Calculated properties

formula	symmetry	theory	spin-Hall conductivity (SHC) at the r²SCAN level [ħ/e S/cm]	r2SCAN spin Hall conductivity with spin polarization parallel to the spin current [ħ/e S/cm]
Ta10Sb5As2I	Pm	r²SCAN, intrinsic part, bands filled at 300 K	-791	289
Hf3NH3	R3m	r²SCAN, intrinsic part, bands filled at 300 K	-692	200
BaAu₅	P6/mmm, #191	r²SCAN, intrinsic part, bands filled at 300 K	491	27
HgPd3Au4Po4Te6	C2/m	r²SCAN, intrinsic part, bands filled at 300 K	465	214
Pt₂Ag	P6₃/mmc, #194	r²SCAN, intrinsic part, bands filled at 300 K	1367	312
Rh₂IrTe₃	P6₃/mmc, #194	r²SCAN, intrinsic part, bands filled at 300 K	178	475
Ta₄O	I4/mmm, #139	r²SCAN, intrinsic part, bands filled at 300 K	-613	68
Li₂NiOsIr₄	Pmm2, #25	r²SCAN, intrinsic part, bands filled at 300 K	292	271